Simulation summary

With r2SCAN+rVV10, we obtain for the reaction Al* + F* + Htfac(g) → Al(tfac)* + HF(g) (tfac = trifluoroacetylacetonate) at the added Al atom (originally bonded to 5 F) on α-AlF3(01-12) with one added AlF3 unit (1.92 nm² cell) (remark: not checked against measurements; a state may be metastable) a reaction energy of the ligand's uptake of -0.55 eV.
With r²SCAN, we obtain for an O vacancy in the interfacial region of orthorhombic Hf0.5Zr0.5O2(100) on amorphous Al2O3 (interface 2, 4.6 Å deep in orthorhombic Hf0.5Zr0.5O2, 1 bonds to Hf and 2 to Zr) (remark: one site in one model; shallow levels aren't counted) a stable charge with the Fermi level at the VBM of orthorhombic Hf0.5Zr0.5O2 of 2 e and a stable charge with the Fermi level at the CBM of orthorhombic Hf0.5Zr0.5O2 of -2 e.